Task: estimate the optB88-vdW result for HfFe4Si3 [P4/mmm, No. 123] ((001) in-plane biaxial strain of -3%).
Answer: total energy per atom referenced to zero strain 26.58 meV atom⁻¹ and mean in-plane stress σ∥ (positive = tensile) -11.50 GPa

Q: What does PET-OMat-S (machine-learned potential) give for Cu2SiO4 [I-42d, No. 122] ((001) in-plane biaxial strain of +0.8%)?
A: The total energy per atom referenced to zero strain is 0.663 meV atom⁻¹ and the mean in-plane stress σ∥ (positive = tensile) is 1.240 GPa.

Q: What does optB88-vdW give for InAl3SbAs3 [P3m1] (-1.5% biaxial strain in the (10-10) plane)?
A: The total energy per atom referenced to zero strain is 4.561 meV atom⁻¹ and the mean in-plane stress σ∥ (positive = tensile) is -1.857 GPa.

Q: What does AM05 give for SnHgAg2S3Se [Cm, No. 8] (+2% strain along the [010] axis, no transverse cell relaxation)?
A: The total energy per atom referenced to zero strain is 2.279 meV atom⁻¹ and the uniaxial stress σ (positive in tension) is 1.503 GPa.

Task: estimate the MACE-MPA-0+D3(BJ) (machine-learned potential) result for In3AsS3 [Cm] (+4.5% uniaxial strain along [001]).
Answer: total energy per atom referenced to zero strain 7.160 meV atom⁻¹ and uniaxial stress σ (positive in tension) 1.817 GPa

Task: estimate the rVV10 result for Al2Te5 [Cmc2_1, No. 36] ((001) in-plane biaxial strain of -1%).
Answer: total energy per atom referenced to zero strain 1.145 meV atom⁻¹ and mean in-plane stress σ∥ (positive = tensile) -0.557 GPa

Q: What does DFT-r2SCAN give for CdHgZn2Se4 [Cm] (+2% uniaxial strain along [100], other dimensions held)?
A: The total energy per atom referenced to zero strain is 2.806 meV atom⁻¹ and the uniaxial stress σ (positive in tension) is 1.714 GPa.

Task: estimate the vdW-DF2 result for Al3GaPAs3 [Cm, No. 8] (-1.5% (010) biaxial strain, out-of-plane dimension fixed).
Answer: total energy per atom referenced to zero strain 5.257 meV atom⁻¹ and mean in-plane stress σ∥ (positive = tensile) -2.347 GPa